ScMo3Fe8 (space group P3m1), neutral missing molybdenum atom (V(Mo)) (next to 12 Fe and 4 Mo), simulation box of 36 atoms / r²SCAN (remark: doubtful) / electronic density of states near the Fermi level (within about 0.4 eV): 0.806 states/eV per atom / spin polarisation of the electronic states near the Fermi level: 9.69 % / cell spin magnetic moment: 52.27 μB / highest spin moment of any atom: 2.648 μB
BeY3CrS7 (space group P6_3), neutral missing sulfur atom (V(S)) (site 3 of 3), simulation box of 24 atoms / SCAN0 (remark: not the ground state; doubtful) / calculated largest energy gap near the Fermi level: 2.491 eV
TaRu3Ge2 (101) (space group P4/mmm), d_slab = 11.4 Å / PET-OMAD-S (machine-learned potential) / E_surf: 2.1 J/m2
K2Li2ZrTe4 (space group C222), scandium on the zirconium site (Sc(Zr)), on 1 of 4 sublattice sites / HISS / calculated largest energy gap near the Fermi level: 2.263 eV / highest spin moment of any atom: 0.189 μB
V3PdCu (space group I4mm), (110) surface, 6.4 Å film / optPBE-vdW / electronic density of states near the Fermi level (within about 0.2 eV): 1.078 states/eV per atom
W4Ni9 (10-11) (space group R-3m), d_slab = 11.8 Å / r²SCAN+rVV10 (remark: doubtful: it includes the strain energy of another functional's geometry) / E_surf: 3.2 J/m2
InGaPSb (100) (space group Pmm2), d_slab = 14.7 Å / r²SCAN / valence band maximum below the vacuum level: 4.6 eV
La9AlSn2 (space group P4/mmm), bismuth on the tin site (Bi(Sn)), on 1 of 4 sublattice sites / HSE / electronic density of states near the Fermi level (within about 0.4 eV): 1.004 states/eV per atom
La2AuGe (space group P2_1/m), neutral argon in an interstitial position (Ar(i)), pure-element reservoirs, 32-atom supercell / HSE (remark: doubtful: it includes the strain energy of another functional's geometry) / energy of formation: 3.5 eV
Sc2Ge2Te5 (010) (space group Cm), d_slab = 11.7 Å / HSE / calculated direct band gap: 1.762 eV
AgZn4 (100) (space group C2/m), d_slab = 11.8 Å / GGA-PBEsol / calculated VBM–CBM gap: 0.0 eV
KLiCu2Cl4 (space group I222), (001) surface, 16.0 Å film / HSE / mean distance to the closest neighbouring atom: 2.322 Å / vertical distance between the film's topmost and bottommost nuclei: 15.03 Å / shortest nearest-neighbor distance: 2.134 Å
Nb2Te3 (100) (space group C2/m), d_slab = 6.2 Å / GGA-PBEsol / electronic density of states near the Fermi level (within about 0.2 eV): 0.547 states/eV per atom
LaNi2Ga (10-10) (space group P6_3/mmc), d_slab = 3.6 Å / HSE / electron work function: 3.0 eV
La5InTe4 (space group I4/m) / r²SCAN+SOC / electronic density of states near the Fermi level (within about 0.4 eV): 0.488 states/eV per atom
trigonal InSiTe<sub>3</sub> (space group P-31m), Er atom occupying an In lattice site, site fraction 1/6 / HISS / cell spin magnetic moment: 3 μB / highest spin moment of any atom: 2.998 μB
Cs2PbZn2S4 (space group C2/m), tellurium on the sulfur site (Te(S)) (3-fold site), on 1 of 12 sublattice sites / GGA-PBEsol / substitution energy: 0.7 eV
MgSc2Zn (space group P4/mmm), neutral oxygen in an interstitial position (O(i)), simulation box of 32 atoms / r²SCAN / electronic density of states near the Fermi level (within about 0.4 eV): 0.789 states/eV per atom
cadmium orthostannate (Cd2SnO4) (space group Pbam), (010) surface, d_slab = 9.9 Å / HSE / mean distance to the closest neighbouring atom: 2.091 Å / vertical distance between the film's topmost and bottommost nuclei: 8.555 Å / shortest nearest-neighbor distance: 2.021 Å
Pt3In7 (space group Im-3m), titanium on the indium site (Ti(In)) (4-fold site), on 1 of 28 sublattice sites / GGA-PBEsol / electronic density of states near the Fermi level (within about 0.4 eV): 0.349 states/eV per atom
La9ScSn2 (space group P4/mmm) / GGA-PBEsol / electronic density of states near the Fermi level (within about 0.4 eV): 1.281 states/eV per atom
La2MnPd3Sb4 (space group C222) / GGA-PBEsol (remark: not the ground state) / a-axis lattice constant: 6.446 Å / cell length b: 6.460 Å / lattice parameter c: 10.72 Å
Nb2MnSi2 (100) (space group P4/mbm), d_slab = 9.5 Å / r²SCAN+rVV10 (remark: not the ground state) / electronic density of states near the Fermi level (within about 0.2 eV): 0.694 states/eV per atom / spin polarisation of the electronic states near the Fermi level: 1.21 % / highest spin moment of any atom: 3.820 μB
HfSn3S6Se2 (space group Pm), neutral missing tin atom (V(Sn)) (next to 6 S), simulation box of 24 atoms / HSE06+D3(BJ) / calculated largest energy gap near the Fermi level: 0.934 eV / calculated gap between the highest occupied and lowest unoccupied levels: 0.934 eV
Ni5Cu (110) (space group P4/mmm), d_slab = 6.9 Å / HSE (remark: doubtful: it includes the strain energy of another functional's geometry) / E_surf: 1.1 J/m2
Cd3ZnS2Se2 (space group Cmm2), phosphorus on the selenium site (P(Se)), on 1 of 8 sublattice sites / HSE / calculated largest energy gap near the Fermi level: 1.652 eV
CsCuBi2S4 (space group Cmcm) / GGA-PBEsol / bulk elastic modulus: 48 GPa
NbPd9Ag2 (space group P4/mmm), neutral Ag-on-Pd antisite (site 2 of 4), 24-atom cell / HSE / electronic density of states near the Fermi level (within about 0.4 eV): 0.450 states/eV per atom
orthorhombic calcium fluoride, neutral hydrogen in an interstitial position (H(i)), supercell of 24 atoms, under calcium-rich conditions / r²SCAN / energy of formation: 3.3 eV
Al2PSb (11-20) (space group R3m), d_slab = 6.2 Å / r²SCAN / valence band maximum below the vacuum level: 5.3 eV
Ag3CuI4 (space group I-42m), neutral missing copper atom (V(Cu)), simulation box of 32 atoms / GGA-PBEsol / calculated largest energy gap near the Fermi level: 1.303 eV / calculated gap between the highest occupied and lowest unoccupied levels: 0.000 eV
GaAlP2 (space group C2), magnesium on the aluminum site (Mg(Al)) (site 2 of 4), on 1 of 8 sublattice sites / LDA (remark: doubtful) / cell spin magnetic moment: 0.103 μB / highest spin moment of any atom: 0.035 μB